First-principles data

At the r²SCAN+rVV10 level, C8H6F3IO6S (P-1) shows an a-axis electron effective mass of 1.3 m0 and a me* at 5° from the ab-plane normal of 12 m0.